Simulation summary

platinum gallium silicide Pt3Ga2Si4 (space group Imm2), (101) facet, sites: 2; RPA, on RPBE's structures; adsorption energy ΔE_ads of H at the random-phase approximation (RPA) level -0.24 eV; E_ads^RPA(CO) -0.12 eV; RPA adsorption energy of H relative to that of CO -0.11 eV
Nd2IrAg (space group P21/m), (001) surface, sites: 1; RPA, on RPBE's structures; adsorption energy ΔE_ads of H at the random-phase approximation (RPA) level -0.30 eV
Ni-Zn compound NiZn3 (space group Pm-3m), (111) facet, sites: 1; RPA, on RPBE's structures (remark: relaxed again to a volume 8% larger than its try's); adsorption energy ΔE_ads of H at the random-phase approximation (RPA) level -0.07 eV
Pd-Cd compound Pd2Cd3 (space group Immm), (001) facet, sites: 1; RPA, on RPBE's structures (remark: relaxed again to a volume 10% larger than its try's); adsorption energy ΔE_ads of H at the random-phase approximation (RPA) level 0.48 eV